First-principles data

La$_2$Ge$_2$Se (space group R$\bar{3}$m) (under an applied pressure of 4 GPa) was studied in PET-OMAD-S (machine-learned potential) (remark: without LO-TO splitting), where its maximum zone-center phonon frequency (no LO-TO splitting) equals 219 cm-1.

Within DFT (PBEsol), MgSe$_2$ (space group Pnnm) is found to have an average volume per atom of 22.8 Å³ per atom.

Al4PAs3 (space group P3m1) (on the lattice of Ga4PAs3) was studied in hybrid DFT (HSE06), where its computed electronic band gap equals 2.37 eV.

Within DFT (r2SCAN), TiCuAl (space group P4/nmm) is found to have an intrinsic resistivity at 300 K of 35.0 μΩ-cm.

Within DFT (PBEsol), TiMo$_4$AlC$_2$ (space group P$\bar{6}$m2) is found to have a density of states within about 0.2 eV of the Fermi energy of 0.632 states/eV per atom.

Within rVV10, SnC2O4 (space group C2/c) (remark: without LO-TO splitting) is found to have a maximum zone-center phonon frequency (no LO-TO splitting) of 1550 cm-1.

Within LAK, Cd$_4$SSe$_2$Te (space group I$\bar{4}$2m) (remark: doubtful: it includes the strain energy of another functional's geometry) is found to have an E$_{form}$ of -0.78 eV/atom.

Within r²SCAN+rVV10, Hf$_2$NiIr (space group Fm$\bar{3}$m) is found to have a density of states within about 0.2 eV of the Fermi energy of 0.759 states/eV per atom.

Within DFT (PBEsol), WVSi$_2$ (space group P$\bar{6}$m2) is found to have an elastic stiffness coefficient c$_{13}$ of 193.6 GPa, an elastic stiffness coefficient c$_{33}$ of 348.5 GPa, an elastic stiffness coefficient c$_{44}$ of 165.8 GPa, an orientationally averaged unscreened plasma frequency of 4.642 eV, a basal-plane Drude plasma energy ħω_p of 4.752 eV and a Drude ħω_p (c-axis component) of 4.415 eV.

Within GFN1-xTB (tight binding), Al$_4$PAs$_2$Sb (space group P$\bar{4}$2m) (under uniaxial strain of +2.4% in the [110] direction, other dimensions fixed) is found to have a strain energy of 3.693 meV/atom and a uniaxial tensile stress (negative in compression) of 2.211 GPa.

Within DFT (r2SCAN), MgCdTe$_2$ (space group P$\bar{4}$m2) is found to have a calculated density of 4.715 g cm⁻³, an average nearest-neighbor distance ⟨d$_{NN}$⟩ of 2.809 Å, an avg. distance from Cd to its 4 NNs of 2.841 Å and an avg. distance from Mg to its 4 NNs of 2.798 Å.

Within DFT (r2SCAN), RbLiCdO2 (space group C2/m) (+3% biaxial strain in the (001) plane, other dimensions held) is found to have a strain energy of 11.68 meV/atom and a mean in-plane stress σ$_∥$ (positive = tensile) of 3.591 GPa.

Within HSE06+D3, SO2 (space group Aea2) is found to have a lowest zone-centre optic mode frequency (negative when imaginary) of 50.74 cm-1.

BaAuIn$_2$Ge (space group I4mm) was studied in SevenNet-0 (machine-learned potential), where its average volume per atom equals 27.0 Å³ per atom.

Cu2SnS3 (space group Cc) (+1% uniaxial strain along [001]) was studied in N12 (remark: without LO-TO splitting), where its maximum zone-center phonon frequency (no LO-TO splitting) equals 357 cm-1.

InAl2B2N5 (space group Imm2) (-3% uniaxial strain along [001]) was studied in DSH, where its computed lowest direct band-gap energy E$_{dir}$ equals 4.347 eV.